Calculated properties

Calculations on HfSiC2 [R3m, #160] (+1% biaxial strain in the (0001) plane, other dimensions held) with DFT-LDA yield a strain energy Es of 3.124 meV per atom and a half-trace of the in-plane stress tensor (compression negative) of 3.917 GPa.
Calculations on hexagonal Li3P (-1% biaxial strain in the (0001) plane) with PBEsol+D3 yield a strain energy Es of 1.220 meV per atom and a half-trace of the in-plane stress tensor (compression negative) of -1.417 GPa.
Calculations on Li2CN2 [I4/mmm, #139] (+1.8% shear strain between [100] and [001]) with PET-MAD-S 1.6 (machine-learned potential) yield a strain energy Es of 0.119 meV per atom and a σ_shear of 0.168 GPa.
Calculations on InP (+2.4% uniaxial strain along [111], other dimensions held) with GFN1-xTB (tight binding) yield a strain energy Es of 5.221 meV per atom and a longitudinal stress in uniaxial tension (+) or compression (−) of 2.611 GPa.
Calculations on GaAl2N3 [P3m1, #156] (-2% biaxial strain in the (0001) plane) with PET-OMAD-S+D3(BJ) (machine-learned potential) yield a strain energy Es of 12.65 meV per atom and a half-trace of the in-plane stress tensor (compression negative) of -9.845 GPa.
With SevenNet-l3i5+D3(BJ) (machine-learned potential), we obtain for trigonal Mg3Sb2 (+3% biaxial strain in the (0001) plane, other dimensions held) a strain energy Es of 14.34 meV per atom and a half-trace of the in-plane stress tensor (compression negative) of 2.781 GPa.
With DFT (PBEsol), we obtain for RbO3Br [R3m, #160] (+0.5% biaxial strain in the (0001) plane) a strain energy Es of 0.028 meV per atom and a half-trace of the in-plane stress tensor (compression negative) of 0.226 GPa.
Calculations on SrGaGeH [P3m1, #156] (+1% biaxial strain in the (0001) plane) with MS2 yield a strain energy Es of 1.559 meV per atom and a half-trace of the in-plane stress tensor (compression negative) of 1.542 GPa.
Calculations on LiC [Immm, #71] (+1.6% biaxial strain in the (001) plane, other dimensions held) with PET-OMAD-S+D3(BJ) (machine-learned potential) yield a strain energy Es of 2.320 meV per atom and a half-trace of the in-plane stress tensor (compression negative) of 2.114 GPa.
With DFT-LDA, we obtain for Ca3NSb [Pm-3m, #221] (+0.8% uniaxial strain along [001]) a strain energy Es of 0.536 meV per atom and a longitudinal stress in uniaxial tension (+) or compression (−) of 1.090 GPa.
With DFT (PBEsol), we obtain for O3-NaRhO2 [R-3m, #166] (+3% biaxial strain in the (11-20) plane, other dimensions held) a strain energy Es of 16.05 meV per atom and a half-trace of the in-plane stress tensor (compression negative) of 7.737 GPa.
Calculations on delafossite ScCuO2 [R-3m] (+3% biaxial strain in the (10-10) plane, other dimensions held) with PET-MAD-S 1.6 (machine-learned potential) yield a strain energy Es of 26.53 meV per atom and a half-trace of the in-plane stress tensor (compression negative) of 10.19 GPa.